Calculated properties

crystal & case & method & remark & Gibbs energy of the second transition state relative to the separated reactants (H transfer, 25 °C) [kJ/mol] & Gibbs energy of the third transition state relative to the separated reactants (Si-O breaks, 25 °C) [kJ/mol] \\
\hline
HF-induced splitting of Si(OSiH3)3-OSiH3 (SiO2 model cluster) at its Si–O bond with H3O⁺ as co-reactant under aqueous conditions & 3 further explicit waters, etchant at 1 mol/L, its parts already together, associative path & LC-ωPBE-D3(BJ)/SMD//B3LYP-D4 & this method missed its lab check; in ωB97M-V/SMD it lies below a neighboring minimum, so is no barrier from that side & 68.3 & 62.8 \\